TaNbPdS6 [Cm]
functional: optB88-vdW
remark: doubtful: it includes the strain energy of another functional's geometry
energy of mixing from Ta2PdS6 and Nb2PdS6 in the C2/m structure: 0.009 meV/atom